First-principles data

According to r2SCAN meta-GGA, triclinic BaLaZnRuO<sub>6</sub> (No. 1) has a computed smallest direct gap of 1.42 eV.
At the HSE06 hybrid DFT level, triclinic SrLaCuOsO<sub>6</sub> (No. 1) shows a computed smallest direct gap of 2.47 eV.
At the HSE06 hybrid DFT level, monoclinic BiAs<sub>3</sub>Se<sub>6</sub> (No. 11) shows a computed smallest direct gap of 1.18 eV, a computed E<sub>g</sub>^SOC of 0.87 eV and a computed E<sub>g</sub>^dir (with SOC) of 1.02 eV.
According to HSE06 hybrid DFT, orthorhombic KMnAuS<sub>2</sub> (No. 67) has a computed smallest direct gap of 2.45 eV and a computed E<sub>g</sub>^SOC of 2.29 eV.